compound	space group	theory	remark	alloy formation enthalpy from the I4/mmm parent compounds Sr2NiH4 and Ba2NiH4 [meV per atom]
BaSrNiH4	Cmcm	DFT (LDA)	doubtful: it includes the strain energy of another functional's geometry	8.012